First-principles data

## β-molybdenum disilicide (P6_222, No. 180), Ti(Si) defect, 1 in every 18 substituted
revTPSS results
remark: doubtful: it includes the strain energy of another functional's geometry
substitutional energy: 0.79 eV

## AgNCO (R-3, No. 148), As(N) defect, 1 in every 12 substituted
GGA-PBEsol results
substitutional energy: 2.12 eV

## Al5NiLa3 (P31m, No. 157), Si(Al) defect (9-fold site), 1 in every 15 substituted
SevenNet-l3i5 (machine-learned potential) results
substitutional energy: -0.71 eV

## Al2AsSb (Pm), In substituting for Al (site 1 of 6), 1 in 12
r2SCAN+D4 results
remark: doubtful: it includes the strain energy of another functional's geometry
substitutional energy: 0.40 eV

## zirconium trisulfide (P2_1/m, No. 11), In(Zr) defect, 1 in every 8 substituted
r2SCAN+D3(BJ) results
remark: doubtful: it includes the strain energy of another functional's geometry
substitutional energy: 5.32 eV

## silver aluminum sulfide (P3m1, No. 156), As(Ag) defect, 1 in every 9 substituted
PET-OMat-S (machine-learned potential) results
substitutional energy: 1.18 eV

## Co8RhS8 (I4/mmm, No. 139), P(S) defect (5-fold site), 1 in every 16 substituted
PET-OMat-S (machine-learned potential) results
substitutional energy: -0.03 eV

## Ba2OsBiO6 (R-3), Cl substituting for O, 1 in 18
r2SCAN+D3(BJ) results
remark: not the ground state; doubtful: it includes the strain energy of another functional's geometry
substitutional energy: 2.08 eV

## AlGa2PSb2 (Cm, No. 8), As(Sb) defect, 1 in every 10 substituted
PET-OMat-S+D3(BJ) (machine-learned potential) results
substitutional energy: -0.45 eV

## SnCu2Zr (P6_3/mmc, No. 194), Ta(Zr) defect, 1 in every 8 substituted
SevenNet-l3i5 (machine-learned potential) results
substitutional energy: 1.81 eV

## β-lithium orthotantalate, Ge(Ta) defect, 1 in every 4 substituted
HSE results
substitutional energy: 7.13 eV

## NiPtRh2 (P4/mmm, No. 123), Cu(Ni) defect, 1 in every 8 substituted
r²SCAN results
substitutional energy: 0.17 eV